Task: estimate the HSE12 result for a neutral N-site vacancy in Ti₄AuSbN₂ in P6̄m2 (supercell of 32 atoms).
Answer: N(E) within ~0.4 eV of E$_F$ 0.459 states/eV per atom

Task: estimate the OFR2 result for CaZrFe4Si4 in P4/mmm.
Answer: N(E) within ~0.4 eV of E$_F$ 0.814 states/eV per atom and spin polarization around the Fermi energy -33.12 %

Task: estimate the r2SCAN+SOC result for the (11$\bar{2}$0) AlCuZr surface in No. 187 (4.2 Å film).
Answer: N(E) within ~0.4 eV of E$_F$ 1.060 states/eV per atom

Task: estimate the DFT (LDA) result for a phosphorus substitutional on selenium in Se$_2$Te$_3$Y$_6$ in No. 12 (1 in 6).
Answer: N(E) within ~0.4 eV of E$_F$ 0.633 states/eV per atom

Task: estimate the DFT-r2SCAN result for AuCa$_2$Ir$_2$Ru in No. 12.
Answer: N(E) within ~0.4 eV of E$_F$ 0.794 states/eV per atom, G$_{VRH}$ 57.43 GPa, VRH-averaged elastic modulus E 152.9 GPa, polycrystalline Poisson's ratio ν (Hill average) 0.331, speed of sound (longitudinal, polycrystalline) 4.447 km/s and transverse acoustic velocity v$_T$ in polycrystalline form 2.235 km/s

Q: What does DFT-PBEsol give for LaAg6Al2 in P4/mmm?
A: The N(E) within ~0.4 eV of E$_F$ is 0.432 states/eV per atom.

Task: estimate the DFT-HSE06 result for an arsenic substitutional on selenium (site 3 of 3) in MoNbSe$_3$Te in No. 164 (1 in 18).
Answer: N(E) within ~0.4 eV of E$_F$ 0.441 states/eV per atom

Task: estimate the DFT-HSE06 result for neutral antisite platinum on the tungsten sublattice in AuPt$_6$W in No. 123 (32-atom cell).
Answer: N(E) within ~0.4 eV of E$_F$ 0.661 states/eV per atom

Q: What does v2-sregTM give for a neutral vacancy on the silicon sublattice (10-fold site) in Mo$_3$Si$_4$ in No. 139 (35-atom cell)?
A: The N(E) within ~0.4 eV of E$_F$ is 0.331 states/eV per atom.

Task: estimate the DFT-PBEsol result for Tl substituting for Ga in Ti2GaC MAX phase in P63/mmc (1 in 8).
Answer: N(E) within ~0.4 eV of E$_F$ 0.379 states/eV per atom

Task: estimate the r2SCAN+rVV10 result for neutral antisite tungsten on the molybdenum sublattice in Mo$_2$S$_8$TiW in No. 44 (24-atom cell).
Answer: N(E) within ~0.4 eV of E$_F$ 0.252 states/eV per atom

Task: estimate the HISS+SOC result for an arsenic substitutional on silicon (next to 3 Ru, 4 Sc and 2 Ti) in Ru$_3$Sc$_2$Si$_3$Ti in No. 8 (1 in 9).
Answer: N(E) within ~0.4 eV of E$_F$ 0.232 states/eV per atom

Q: What does DFT (LDA) give for a lithium substitutional on copper (site 2 of 3) in AuCu$_2$Sn in No. 38 (6.25% Li)?
A: The N(E) within ~0.4 eV of E$_F$ is 0.293 states/eV per atom.

Task: estimate the vdW-DF-cx result for a neutral vacancy on the strontium sublattice in AuSnSrZn$_2$ in No. 107 (25-atom cell).
Answer: N(E) within ~0.4 eV of E$_F$ 0.411 states/eV per atom

Task: estimate the optB86b-vdW result for a gallium substitutional on boron in FeB-type titanium monoboride (25% Ga).
Answer: N(E) within ~0.4 eV of E$_F$ 0.606 states/eV per atom

Task: estimate the DFT-r2SCAN result for Ga$_3$PtZr$_4$ in No. 25.
Answer: N(E) within ~0.4 eV of E$_F$ 0.625 states/eV per atom

Q: What does DFT-PBEsol give for neutral interstitial calcium in As$_3$Ca$_2$PPd$_4$ in No. 115 (40-atom cell)?
A: The N(E) within ~0.4 eV of E$_F$ is 0.365 states/eV per atom.

Task: estimate the DFT-PBEsol result for a rhodium substitutional on cobalt in CoFe$_2$Ge in No. 216 (1 in 8).
Answer: N(E) within ~0.4 eV of E$_F$ 0.632 states/eV per atom, spin polarization around the Fermi energy -5.56 %, M$_{tot}$ per cell 40.23 μB and largest local magnetic moment (spin contribution) 2.686 μB

Q: What does DFT (LDA) give for a nickel substitutional on platinum (4-fold site) in CuGe$_4$Pt$_3$Y$_2$ in No. 21 (1 in 9)?
A: The N(E) within ~0.4 eV of E$_F$ is 0.435 states/eV per atom.

Q: What does DFT (LDA) give for an arsenic substitutional on tellurium (site 1 of 4) in HfSe$_2$Te$_4$Zr$_2$ in No. 1 (1 in 16)?
A: The N(E) within ~0.4 eV of E$_F$ is 0.231 states/eV per atom.

Q: What does DFT (LDA) give for a gold substitutional on palladium (12-fold site) in GeInPd$_5$ in No. 123 (1 in 20)?
A: The N(E) within ~0.4 eV of E$_F$ is 0.328 states/eV per atom.

Q: What does HSEsol give for Bi substituting for Te in Zr2N2Te in P63/mmc (1 in 6)?
A: The N(E) within ~0.4 eV of E$_F$ is 0.111 states/eV per atom.

Q: What does DFT (LDA) give for the neutral hydrogen interstitial in NTi$_3$Zn$_2$ in No. 213 (24-atom cell)?
A: The N(E) within ~0.4 eV of E$_F$ is 0.854 states/eV per atom.

Task: estimate the DFT-PBEsol result for a copper substitutional on palladium (site 1 of 4) in Ag$_2$MnPd$_9$ in No. 123 (1 in 18).
Answer: N(E) within ~0.4 eV of E$_F$ 0.911 states/eV per atom, spin polarization around the Fermi energy 4.55 %, M$_{tot}$ per cell 9.53 μB and largest local magnetic moment (spin contribution) 3.854 μB